Simulation summary

- 4H-SiC in P63mc, Be on Si's site next to Ti on Si's site, 4H polytype, charge 0, spin 1, on the hexagonal site of Si and the quasi-cubic site of Si, about Cs symmetry, nucleus: C with 1 Be at 1.79 Å, 2 Si at 1.85 Å and 1 Ti at 2.01 Å, 3.03 Å from the atom with the most spin: DD-PBE0 on HSE06 geometries isotropic HFCC for ¹³C 17.3 MHz, axial component b of the carbon-13 hyperfine tensor (A∥ = a + 2b) 12.4 MHz, net unpaired spin inside the atomic Voronoi polyhedron 0.278 electrons
- C in Fd-3m, Al on C's site next to N on C's site, charge -1, spin 1/2, about Cs symmetry, nucleus: C with 4 C at 1.49 to 1.55 Å, 1.49 Å from the atom with the most spin, mean of 2 alike: r2SCAN on HSE06 geometries (remark: in a test radical the isotropic part was over 25% off the all-electron value) isotropic HFCC for ¹³C -26.1 MHz, axial component b of the carbon-13 hyperfine tensor (A∥ = a + 2b) 0.88 MHz